{"compound": "bare, unpassivated (-111) surface of the monoclinic polymorph of HfO2", "system": "Si atom (in C3H9Si; bonded to 3 C, and to O of the surface) of reacted SiMe3F (split into C3H9Si (on O) and F (on Hf)), coverage 0.76 per nm²", "method": "HSE06 ΔSCF on r²SCAN+rVV10 geometries", "remark": "not checked against measurements; other products may be lower", "core-level Si 2p3/2 binding-energy shift (relative to Si bonded to F and 3 C in gaseous SiMe3F) [eV]": -0.96}
{"compound": "pristine β-Si3N4(10-10)", "system": "Si atom (in Cl2Si; bonded to 2 Cl, and to 2 N of the surface) of reacted SiCl4 (split into Cl2Si (on N) and 2 × Cl (on Si)), coverage 0.76 per nm²", "method": "HSE06 ΔSCF on r²SCAN+rVV10 geometries", "remark": "not checked against measurements; other products may be lower", "silicon 2p3/2 core-electron binding energy shift (ΔCEBE) from Si bonded to 4 Cl in gaseous SiCl4 [eV]": -1.69}
{"compound": "low-cristobalite SiO2 (101) facet terminated by single silanols at 4.9/nm²", "system": "Si atom (in C8H24GeO2SbSi2; bonded to 3 C and Sb; one of 2 alike) of the adsorbed product of the step O-Ge(OMe)3* + Sb(SiMe3)3 → O-Ge(OMe)2(Sb(SiMe3)2)* + SiMe3(OMe) (earlier: Ge(OMe)4 binds at O-H and loses OMe as MeOH), coverage 0.61 per nm²", "method": "HSE06 ΔSCF on r²SCAN+rVV10 geometries", "remark": "not checked against measurements; the product may have lower forms; less sure, as electrons probably drifted into a level that the hole pulls down", "core-level Si 2p3/2 binding-energy shift (relative to Si bonded to 3 C and Sb in gaseous Sb(SiMe3)3) [eV]": 0.52}
{"compound": "hydroxylated wurtzite ZnO(10-10) (OH_t 3.0 nm⁻², OH_br 3.0 nm⁻², H2O 3.0 nm⁻²)", "system": "Si atom (in ClH2Si; bonded to 2 H and Cl, and to O of the surface) of the adsorbed product of the step O-H* + SiH2Cl2 → O-SiH2Cl* + HCl, coverage 0.75 per nm²", "method": "HSE06 ΔSCF on r²SCAN+rVV10 geometries", "remark": "not checked against measurements; the product may have lower forms", "Si 2p3/2 BE shift relative to gas-phase SiH2Cl2 (Si bonded to 2 H and 2 Cl) [eV]": -2.25}
{"compound": "surface-hydroxylated m-ZrO2(-111) (4.5 OH_br/nm²)", "system": "Si atom (bonded to H and 3 C) of intact adsorbed SiHMe3, coverage 0.75 per nm²", "method": "HSE06 ΔSCF on r²SCAN+rVV10 geometries", "remark": "not checked against measurements", "core-level Si 2p3/2 binding-energy shift (relative to Si bonded to H and 3 C in gaseous SiHMe3) [eV]": -0.49}
{"compound": "hydrogen-terminated silicon (111) with one hydrogen atom on each outermost silicon atom", "system": "Si atom (in SiH3; bonded to 3 H, and to Si of the surface) of reacted SiH2 (turned into SiH3 (with H from the slab, on Si)), coverage 0.87 per nm²", "method": "PBEsol ΔSCF on r²SCAN+rVV10 geometries", "remark": "not checked against measurements; other products may be lower", "silicon 2p3/2 core-electron binding energy shift (ΔCEBE) from Si bonded to 2 H in gaseous SiH2 [eV]": -3.60}
{"compound": "bare, unpassivated (0001) surface of the α polymorph of Al2O3", "system": "Si atom (bonded to 2 F, and to O of the surface) of intact adsorbed SiF2, coverage 0.73 per nm²", "method": "PBEsol ΔSCF on r²SCAN+rVV10 geometries", "remark": "not checked against measurements; partly dissociated, with a bond stretched by over 18%; at best metastable, as a reacted form is lower", "silicon 2p3/2 core-electron binding energy shift (ΔCEBE) from Si bonded to 2 F in gaseous SiF2 [eV]": -2.82}
{"compound": "hydroxylated (111)-oriented slab of bixbyite Y2O3 with 3.1 bridged OH groups per nm²", "system": "Si atom (in C3H9Si; bonded to 3 C, and to O of the surface) of reacted SiMe3Cl (split into C3H9Si (on O) and Cl (on Y)), coverage 0.52 per nm²", "method": "PBEsol ΔSCF on r²SCAN+rVV10 geometries", "remark": "not checked against measurements; other products may be lower", "ΔEB(Si 2p3/2) relative to Si bound to one Cl and 3 C in gaseous (CH3)3SiCl [eV]": -2.29}
{"compound": "hydroxylated rutile SnO2(110) with 4.7 terminal and 4.7 bridging OH per nm²", "system": "Si atom (in Cl5Si2; bonded to 3 Cl and Si) of the adsorbed product of the step O-H* + Si2Cl6 → O-Si(SiCl3)Cl2* + HCl (SiCl3 = trichlorosilyl), coverage 0.78 per nm²", "method": "HSE06 ΔSCF on r²SCAN+rVV10 geometries", "remark": "not checked against measurements; the product may have lower forms", "Si 2p3/2 binding energy minus that of Si bonded to 3 Cl and Si in gaseous Si2Cl6 [eV]": -1.21}